First-principles data

formula  space group  method  remark  result
CsRbO6  I4/mcm  r2SCAN+rVV10  the magnetic order is undecided  largest atomic moment 0.30 μB; magnetisation 0.08 T; lead of parallel spins over the best other order 0.0 meV per magnetic atom
Li₂MnSnSe₄  I4̄, no. 82  r2SCAN  -  net magnetic moment 0.00 μB/atom